Task: estimate the HSE result for phosphorus on the carbon site (P<sub>C</sub>) in aluminum tetraoxycarbide (Cmc2<sub>1</sub>) (on 1 of 6 sublattice sites) (remark: doubtful: it includes the strain energy of another functional's geometry).
Answer: substitutional energy 2.7 eV

Q: What does BLYP give for chromium on the calcium site (Cr<sub>Ca</sub>) in scheelite-type calcium molybdate (I4<sub>1</sub>/a) (on 1 of 4 sublattice sites) (remark: doubtful: it includes the strain energy of another functional's geometry)?
A: The substitutional energy is 5.3 eV.

Q: What does r²SCAN give for cadmium on the indium site (Cd<sub>In</sub>) (site 2 of 2) in PdIn (P6/mmm) (on 1 of 18 sublattice sites) (remark: doubtful)?
A: The substitutional energy is 0.4 eV.

Q: What does r²SCAN give for sulfur on the arsenic site (S<sub>As</sub>) in ordered InP<sub>0.75</sub>As<sub>0.25</sub> (I2<sub>1</sub>2<sub>1</sub>2<sub>1</sub>) (on 1 of 4 sublattice sites)?
A: The substitutional energy is 0.2 eV.

Task: estimate the r2SCAN+rVV10 result for gold on the magnesium site (Au<sub>Mg</sub>) (site 5 of 7) in Mg<sub>14</sub>ZrAl (Amm2) (on 1 of 28 sublattice sites).
Answer: substitutional energy -1.1 eV

Q: What does r2SCAN+SOC give for bromine on the sulfur site (Br<sub>S</sub>) in HfZrCS (P-3m1) (on 1 of 8 sublattice sites) (remark: doubtful: it includes the strain energy of another functional's geometry)?
A: The substitutional energy is 2.4 eV.

Q: What does HSE give for silver on the copper site (Ag<sub>Cu</sub>) in VCuGa<sub>2</sub> (P4/mmm) (on 1 of 8 sublattice sites)?
A: The substitutional energy is 0.9 eV.

Task: estimate the r²SCAN result for Si substituting for As (site 2 of 5) in In4Al3P2As5 (P1) (1 in 10) (remark: doubtful).
Answer: substitutional energy 1.9 eV

Task: estimate the SevenNet-l3i5 (machine-learned potential) result for fluorine on the oxygen site (F<sub>O</sub>) (3-fold site) in M-europium orthotantalate (on 1 of 16 sublattice sites).
Answer: substitutional energy -2.5 eV

Task: estimate the GGA-PBEsol result for boron on the gallium site (B<sub>Ga</sub>) (next to 1 As and 3 P) in InGa<sub>3</sub>P<sub>3</sub>As (Amm2) (on 1 of 12 sublattice sites).
Answer: substitutional energy 1.3 eV

Task: estimate the r²SCAN result for rhodium on the zinc site (Rh<sub>Zn</sub>) (site 2 of 3) in 6H-zinc(II) sulfide (P6<sub>3</sub>mc) (on 1 of 18 sublattice sites).
Answer: substitutional energy 2.6 eV

Q: What does r²SCAN give for selenium on the bromine site (Se<sub>Br</sub>) (site 3 of 4) in Sc<sub>7</sub>CBr<sub>12</sub> (R3) (on 1 of 24 sublattice sites)?
A: The substitutional energy is 0.5 eV.